Calculated properties

[HSE06 hybrid DFT] K8CaSe9 [P1], close pair (remark: doubtful: it includes the strain energy of another functional's geometry): interaction energy of the pair (negative for attraction) = 0.018 eV
[r2SCAN meta-GGA] Ta [P63/mmc, hexagonal], Ti(Ta) defect (16-fold site), 1 out of 36: lattice constant a = 5.445 Å, lattice constant c = 8.670 Å, mean distance from the doped site to its 16 nearest neighbours = 3.200 Å, change in volume per atom = -0.013 %
[DFT (PBEsol)] Tl2GeSe3 [P-1, triclinic], substitutional vanadium impurity at the Ge site, 1 out of 6: substitution energy = -0.7 eV
[r2SCAN meta-GGA] Y4Co4InGa [C2]: density = 6.703 g/cm³, mean distance to the nearest neighbour = 2.563 Å, lattice constant a = 9.489 Å, lattice constant b = 5.426 Å, lattice constant c = 7.719 Å, β of the conventional cell = 104.7 °
[r2SCAN meta-GGA] MoPd7 [I4/mmm, tetragonal], (100)-oriented surface, film thickness 5.8 Å: surface energy = 2.0 J/m²
[HISS] Rh3GeBi2 [Cmc21, orthorhombic], (100)-oriented surface, film thickness 5.8 Å: work function = 4.4 eV
[r2SCAN meta-GGA] Sc2PdGa3 [P63/mmc, hexagonal], (10-10)-oriented surface, film thickness 4.6 Å: mean distance to the nearest neighbour = 2.735 Å, distance between the film's outermost nuclei = 3.527 Å, shortest distance between two atoms = 2.558 Å
[r2SCAN+D3(BJ)] Hf3Sn2Se5Te5 [P1, triclinic], Vac(Se)^0 defect (site 2 of 5), 30 atoms/cell: mean outward shift of the defect site's first shell of neighbours = -0.004 Å, largest shift of a host atom = 1.312 Å
[DFT-LDA] Ba2MgH6 [P-3m1, trigonal]: formation energy = -0.6 eV per atom
[DSH] Ag2CuVTe4 [P-42m, tetragonal]: onset of strong absorption (10 per μm) = 2.487 eV, reflectance at 589 nm = 28.82 %, refractive index at 589 nm = 3.318, extinction coefficient at 589 nm = 0.002, refractive index at 193 nm = 1.922, extinction coefficient at 193 nm = 1.351
[r2SCAN+D3(BJ)] SrRh2SiAs [I4mm, tetragonal], (100)-oriented surface, film thickness 8.2 Å: surface energy = 1.5 J/m²
[r2SCAN meta-GGA] ScPt5Zn4 [P4/mmm, tetragonal]: density of states within about 0.2 eV of the Fermi level = 0.296 states/eV per atom
[r2SCAN meta-GGA] Ir2AuZn3 [Cmmm], neutral Au-on-Ir antisite, 24-atom cell: largest shift of a host atom = 0.067 Å
[MACE-MPA-0 (machine-learned potential)] SrAl2As2 [P63/mmc, hexagonal]: formation energy = -0.7 eV per atom
[r2SCAN meta-GGA] Sc4Ir3RhPt4Zn4 [P-43m]: density = 12.86 g/cm³, mean distance to the nearest neighbour = 2.706 Å, lattice constant a = 6.261 Å, mean distance from Rh to its 8 nearest neighbours = 2.711 Å, mean distance from Ir to its 8 nearest neighbours = 2.711 Å
[DFT-LDA] chi-WCo3, Sr(W) defect, 1 out of 6: density of states within about 0.4 eV of the Fermi level = 1.094 states/eV per atom, net spin moment of the cell = 0.002 μB, largest spin moment on one atom = 0.001 μB
[HSE06 hybrid DFT] PbCd3Se3Te [Pmm2, orthorhombic], Pb(Cd)^0 defect (next to 2 Se and 2 Te), 32-atom supercell, elemental reference states: formation energy = 1.1 eV
[r2SCAN meta-GGA] Mo2RhNi [I4/mmm, tetragonal], (100)-oriented surface, film thickness 3.7 Å: density of states within about 0.2 eV of the Fermi level = 1.074 states/eV per atom
[r2SCAN+D3(BJ)] Ba2ZnBi2 [C2/c], Hg substituting for Zn, 1 in 6: substitution energy = 0.2 eV
[vdW-DF-C09] LaPt2Ag3 [P6/mmm, hexagonal]: density of states within about 0.4 eV of the Fermi level = 0.342 states/eV per atom
[r2SCAN+D3(BJ)-ATM] ordered Hf1.5Zr0.5CSn [P3m1, trigonal], (11-20)-oriented surface, film thickness 8.3 Å: density of states within about 0.2 eV of the Fermi level = 0.479 states/eV per atom
[HSE06 hybrid DFT] ordered Cs0.5Rb1.5NaAs [P3m1, trigonal]: energy of mixing from Rb2NaAs and Cs2NaAs in the P63/mmc structure = 3.306 meV/atom
[MACE-MPA-0 (machine-learned potential)] Sc3Co2Si4 [C2/m, monoclinic], (010)-oriented surface, film thickness 3.9 Å: surface energy = 1.8 J/m²
[HSE06 hybrid DFT] MgF2, (110) thin film, thickness ~10 Å, H replacing the outermost F atoms: electron affinity = 1.7 eV
[r2SCAN meta-GGA] B2 NiMn, Pb(Ni) defect, 1 out of 16: density of states within about 0.4 eV of the Fermi level = 0.505 states/eV per atom, spin polarisation near the Fermi level = -37.62 %, largest spin moment on one atom = 3.902 μB
[HSE06 hybrid DFT] TiVRuSn [F-43m], (110) surface, 4.4 Å film: work function = 4.3 eV
[r2SCAN+SOC] UBC [Cmcm, orthorhombic], (100)-oriented surface, film thickness 9.0 Å: work function = 3.5 eV
[HSE06 hybrid DFT] VWO5 [P4/n]: net magnetic moment = 0.1 μB per atom
[DFT-LDA] IrIn2 [Fm-3m, cubic]: volume = 21 Å³ per atom
[DFT (PBEsol)] SrScHfPt2, (100) thin film, thickness ~9 Å, Ni replacing the outermost Pt atoms: mean distance to the nearest neighbour = 2.630 Å, height between the outermost atoms = 6.685 Å, distance from a replaced site to the nearest atom of the rest of the film = 2.383 Å
[HSE06 hybrid DFT] TaPt2, (001) thin film, approximately 8 Å in thickness, {11-20}-oriented with respect to the parent hexagonal axes: calculated band gap = 0.0 eV
[r2SCAN meta-GGA] TlHgInCl6 [P312]: lattice constant a = 6.788 Å, lattice constant c = 6.945 Å